r2SCAN+rVV10 gives the (010) surface of Bi24RuSb7S48 (P1) a specific surface energy of 0.3 J m⁻².